{"compound": "PbSn2Te3", "space_group": "Immm", "system": "neutral Te vacancy (site 1 of 2), 30-atom cell, from the pure elements", "method": "AM05", "remark": "doubtful: it includes the strain energy of another functional's geometry", "formation energy E_f [eV]": 1.99}
{"compound": "Sc3InGa2N6", "space_group": "No. 38", "system": "neutral gallium vacancy (site 2 of 2), supercell size: 24 atoms, reference: pure elements", "method": "PBEsol", "formation energy E_f [eV]": 4.75}
{"compound": "TiTa2Nb5", "space_group": "No. 139", "system": "neutral niobium-on-titanium antisite defect, supercell size: 32 atoms, reference: pure elements", "method": "PET-MAD-S 1.6 (machine-learned potential)", "formation energy E_f [eV]": -0.09}
{"compound": "Cd4GeSiO8", "space_group": "No. 10", "system": "neutral germanium self-interstitial, supercell size: 28 atoms, reference: pure elements", "method": "r²SCAN+D3(BJ)", "remark": "doubtful: it includes the strain energy of another functional's geometry", "formation energy E_f [eV]": 5.34}
{"compound": "MoCu3Te4", "space_group": "P-43m", "system": "neutral Cu interstitial, 32-atom cell, from the pure elements", "method": "r2SCAN", "formation energy E_f [eV]": 0.82}
{"compound": "Mg4Ag3", "space_group": "R-3", "system": "neutral Ag vacancy, 28-atom cell, Ag-rich", "method": "PET-OMat-S (machine-learned potential)", "formation energy E_f [eV]": 0.85}
{"compound": "MgZrTa2O8", "space_group": "No. 3", "system": "neutral tantalum vacancy (site 1 of 2), supercell size: 24 atoms, reference: pure elements", "method": "PBEsol", "formation energy E_f [eV]": 18.27}
{"compound": "Sn2PtS2Se4", "space_group": "No. 156", "system": "neutral selenium vacancy (site 4 of 4), supercell size: 36 atoms, reference: pure elements", "method": "optB88-vdW", "remark": "doubtful: it includes the strain energy of another functional's geometry", "formation energy E_f [eV]": 1.08}
{"compound": "Ge7SiC4", "space_group": "P3m1", "system": "neutral Si-on-Ge antisite (site 5 of 7), 36-atom cell, from the pure elements", "method": "rev-vdW-DF2", "remark": "doubtful: it includes the strain energy of another functional's geometry", "formation energy E_f [eV]": -0.64}
{"compound": "LaYP2", "space_group": "No. 123", "system": "neutral lanthanum vacancy, supercell size: 32 atoms, reference: pure elements", "method": "HSE06", "remark": "doubtful: it includes the strain energy of another functional's geometry", "formation energy E_f [eV]": 8.22}
{"compound": "AgCuIn4", "space_group": "No. 69", "system": "neutral silver self-interstitial, supercell size: 24 atoms, reference: pure elements", "method": "r2SCAN", "formation energy E_f [eV]": 0.41}
{"compound": "YbCu4Cd", "space_group": "No. 216", "system": "neutral hydrogen interstitial defect, supercell size: 24 atoms, reference: pure elements", "method": "SevenNet-l3i5 (machine-learned potential)", "formation energy E_f [eV]": 0.24}
{"compound": "SrSnF6", "space_group": "No. 149", "system": "neutral fluorine vacancy, supercell size: 24 atoms, reference: pure elements", "method": "SevenNet-l3i5 (machine-learned potential)", "formation energy E_f [eV]": 4.54}
{"compound": "ScCo2C", "space_group": "No. 180", "system": "neutral cobalt vacancy, supercell size: 36 atoms, reference: pure elements", "method": "GAM", "remark": "doubtful: it includes the strain energy of another functional's geometry", "formation energy E_f [eV]": 1.45}
{"compound": "HfSn3S7Se", "space_group": "No. 8", "system": "neutral selenium-on-sulfur antisite defect (site 2 of 7), supercell size: 24 atoms, reference: pure elements", "method": "BEEF-vdW", "remark": "doubtful: it includes the strain energy of another functional's geometry", "formation energy E_f [eV]": 0.33}
{"compound": "Zr3InCN", "space_group": "No. 164", "system": "neutral zirconium-on-indium antisite defect, supercell size: 36 atoms, reference: pure elements", "method": "r²SCAN+D3(BJ)-ATM", "formation energy E_f [eV]": 1.26}
{"compound": "gamma-Cu9Al4", "system": "neutral copper vacancy (site 4 of 6), 52-atom cell, Al-rich growth conditions", "method": "PBEsol", "remark": "doubtful", "formation energy E_f [eV]": 0.51}
{"compound": "Pb2Cd2SnSe5", "space_group": "No. 12", "system": "neutral hydrogen interstitial defect, supercell size: 30 atoms, reference: pure elements", "method": "r2SCAN", "formation energy E_f [eV]": 1.51}
{"compound": "Sc2Zr2BiAs", "space_group": "No. 107", "system": "neutral zirconium-on-bismuth antisite defect, supercell size: 30 atoms, reference: pure elements", "method": "PBEsol", "formation energy E_f [eV]": 3.24}
{"compound": "In2Al2P3As", "space_group": "Cm", "system": "neutral Al vacancy (next to 1 As and 3 P), 32-atom cell, from the pure elements", "method": "PBEsol", "formation energy E_f [eV]": 3.10}
{"compound": "Y3RuGa3Ge2", "space_group": "No. 157", "system": "neutral yttrium vacancy, supercell size: 27 atoms, reference: pure elements", "method": "PET-OMAD-S (machine-learned potential)", "formation energy E_f [eV]": 3.51}
{"compound": "ScRuGa", "space_group": "No. 189", "system": "neutral gallium vacancy (next to 3 Ru and 6 Sc), supercell size: 27 atoms, reference: pure elements", "method": "r2SCAN", "formation energy E_f [eV]": 2.16}
{"compound": "Ba3YSb3", "space_group": "No. 15", "system": "neutral antimony vacancy (next to 2 Y), supercell size: 28 atoms, reference: pure elements", "method": "SCAN+rVV10", "remark": "doubtful: it includes the strain energy of another functional's geometry", "formation energy E_f [eV]": 3.73}
{"compound": "HgZn3SSe3", "space_group": "P1", "system": "neutral Hg-on-Zn antisite (next to 2 S and 2 Se), 32-atom cell, from the pure elements", "method": "SevenNet-l3i5 (machine-learned potential)", "formation energy E_f [eV]": 1.24}
{"compound": "In7P5Sb2", "space_group": "No. 1", "system": "neutral phosphorus vacancy (site 4 of 5), supercell size: 28 atoms, reference: pure elements", "method": "PET-MAD-S 1.6 (machine-learned potential)", "formation energy E_f [eV]": 2.56}
{"compound": "LaIr3Pt2", "space_group": "No. 191", "system": "neutral lanthanum vacancy, supercell size: 36 atoms, reference: pure elements", "method": "PBEsol", "formation energy E_f [eV]": 6.79}
{"compound": "HfSnS2Te2", "space_group": "No. 164", "system": "neutral tin-on-hafnium antisite defect, supercell size: 24 atoms, reference: pure elements", "method": "HSE06+D3(BJ)", "remark": "doubtful: it includes the strain energy of another functional's geometry", "formation energy E_f [eV]": 3.21}
{"compound": "Hf3CrCo8", "space_group": "No. 160", "system": "neutral chromium-on-cobalt antisite defect (site 4 of 4), supercell size: 36 atoms, reference: pure elements", "method": "r2SCAN", "formation energy E_f [eV]": 0.88}
{"compound": "Mo3S3Se2Te", "space_group": "P3m1", "system": "neutral Te interstitial, 36-atom cell, from the pure elements", "method": "MACE-MPA-0+D3(BJ) (machine-learned potential)", "formation energy E_f [eV]": 2.64}
{"compound": "InGa2P2Sb", "space_group": "Cm", "system": "neutral P vacancy (next to 2 Ga and 2 In), 36-atom cell, from the pure elements", "method": "r²SCAN+D3(BJ)", "remark": "doubtful", "formation energy E_f [eV]": 2.97}
{"compound": "Ta3Nb4Fe", "space_group": "No. 123", "system": "neutral niobium vacancy (8-fold site), supercell size: 32 atoms, reference: pure elements", "method": "r²SCAN+rVV10", "remark": "doubtful: it includes the strain energy of another functional's geometry", "formation energy E_f [eV]": 3.45}
{"compound": "Pb7SSe5Te", "space_group": "No. 8", "system": "neutral lead vacancy (site 5 of 7), supercell size: 42 atoms, reference: pure elements", "method": "BEEF-vdW", "remark": "doubtful: it includes the strain energy of another functional's geometry", "formation energy E_f [eV]": 2.13}